## electron ionization of gaseous CaCl with loss of a neutral chlorine atom to leave Ca⁺ + 2e⁻
ωB97M-V//ωB97X-D3(BJ) results
remark: not checked against measurements
E_th (thermochemical, 0 K): 10.21 eV

## gaseous MgI, name: magnesium monoiodide
ωB97M-V without VV10//ωB97X-D3(BJ) results
molecular dipole moment: 3.43 D

## H2Se adsorbate on a hydroxylated monoclinic HfO2(-111) surface with terminal and bridging OH coverages of 2.3 and 2.3 per nm², respectively, molecularly adsorbed at 0.76 per nm²
RPBE-D3//r²SCAN+rVV10 results
remark: not checked against measurements; at best metastable, as a reacted form is lower in r2SCAN+rVV10
adsorption energy E_ads (negative = exothermic): -0.61 eV

## diamond cubic Si (space group Fd-3m), Ti on Si's site, charge -1, spin 1/2, about D2d symmetry, nucleus: Si with 4 Si at 2.34 to 2.36 Å, 3.87 Å from the atom with the most spin, mean of 4 alike
r²SCAN on HSE06 geometries results
remark: sensitive to the k-mesh
Voronoi spin population of the atom: 0.001 electrons

## gas-phase reaction Ga(NEt2)3 + NH3 → Ga(NH2)(NEt2)2 + HNEt2
ωB97M(2)//PBE0-D3(BJ) results
remark: not checked against measurements; the reactants first form a complex; the barrier from the reactants' complex may be much higher
enthalpy of activation at 298 K (one step, relative to separated reactants): -3.3 kJ mol⁻¹

## gas-phase reaction BCl2(NCO) → BCl2 + NCO
CCSD(T)//PBE0-D3(BJ) results
remark: not checked against measurements
enthalpy of bond dissociation at 298 K: 546.5 kJ mol⁻¹

## free-standing 2H-MoS2 monolayer with an Mo interstitial inside the layer
dielectric-dependent range-separated hybrid r²SCAN results
stable defect charge q (E_F = midgap): 0.00 e
maximum stable charge state: 1 e
stable charge state, min.: -1 e

## bare TiN(100), reaction [C4H9S]* + TiCl4 → Cl* + [C4H9S]TiCl3 at a full inhibitor layer of butanethiol (bound by BuSH → C4H9S* + ½ H2; 5.6 per nm²), less one molecule per cell,, 1.78 nm² cell
rev-vdW-DF2//r²SCAN+rVV10 results
remark: not checked against measurements; from a constrained structure, not a true saddle; its electronic state is in doubt; the reference layer relaxed to a lower form
activation energy E_a referenced to the adsorbed state: 1.27 eV

## dissociation of adsorbed SiClOCH(CH3)2 into SiOCH(CH3)2* and Cl* on Si-terminated C54 TiSi2(111)
optB88-vdW//rev-vdW-DF2 results
remark: the same calculation in rev-vdW-DF2 missed its lab check
E_a from the adsorbed reactant: 0.65 eV

## α-cristobalite SiO2(101) terminated by 4.9 non-geminal single silanol groups per nm², reaction O-MoCl4* + H2 → O-MoHCl3* + HCl (co-reactant's ligand exchange; following O-H* + MoCl5 → O-MoCl4* + HCl; the grafted Mo is bonded to one O of the surface), surface cell area 1.63 nm²
RPBE//r²SCAN+rVV10 results
remark: not checked against measurements
reactant adsorption energy (negative if bound): 0.04 eV
reaction energy from separated reactants to separated products: 0.62 eV
energy change from separated reactants to products still adsorbed on the surface: 0.89 eV
energy needed to release the adsorbed product into the gas phase: -0.27 eV

## C15 HfW2 (space group Fd-3m)
r2SCAN results
a-axis lattice constant: 7.586 Å
experiment: a = 7.556 Å (MgCu2 type)

## a 6-layer stack of WS2 in AbA BcB CaC AbA BcB CaC stacking, sites lettered from the bottom, anions in capitals
r²SCAN+rVV10 results
remark: not checked against measurements
site-averaged electrostatic potential difference φ_5 − φ_4 (layers indexed bottom to top): -55.3 mV
interlayer charge transfer (electrons moving from layer 4 up to layer 5): 1.69 ×10¹² cm⁻²
site-averaged electrostatic potential difference φ_6 − φ_5 (layers indexed bottom to top): -60.6 mV
interlayer charge transfer (electrons moving from layer 5 up to layer 6): 1.70 ×10¹² cm⁻²